Ta2As3P (C2/m), Pb substituting for As (8-fold site), 1 in 18 by HSE06 → average DOS within approximately ±0.4 eV of the Fermi level 0.153 states/eV per atom
ordered Sn0.25Ge0.5Si0.25Se2 (P-4), neutral Sn on the Si site (Sn_Si), 48-atom host supercell, chemical potentials taken from the elemental phases by r²SCAN+D3(BJ)-ATM → formation enthalpy 0.37 eV